DFT results

gaseous PtI⁺ (triplet, cation of: platinum monoiodide) was studied in ωB97X-D3(BJ) (remark: the ion may have a lower form), where its Pt–I distance equals 2.437 Å.
the gas-phase protolysis Pt(acac)2 + HI → Pt(acac)I + Hacac (Hacac: acetylacetone (enol), acac: acetylacetonate) was studied in ωB97X-D3(BJ), where its Pt-I bond length in the first product (bond formed by the reaction) equals 2.49 Å, its MBO of the newly formed Pt–I bond in product 1 equals 1.05, its partial atomic charge (Hirshfeld) on Pt in product 1 equals 0.19 e, its distance between the newly bonded H and O atoms in the second product equals 1.01 Å and its H–O Mayer bond order in the second product (new bond) equals 0.86.
the gas-phase protolysis Pt(CH3)2(cod) + HI → Pt(CH3)(cod)I + CH4 (cod: 1,5-cyclooctadiene) was studied in ωB97X-D3(BJ), where its Pt-I bond length in the first product (bond formed by the reaction) equals 2.58 Å, its MBO of the newly formed Pt–I bond in product 1 equals 0.80, its partial atomic charge (Hirshfeld) on Pt in product 1 equals 0.35 e, its distance between the newly bonded H and C atoms in the second product equals 1.10 Å and its H–C Mayer bond order in the second product (new bond) equals 1.00.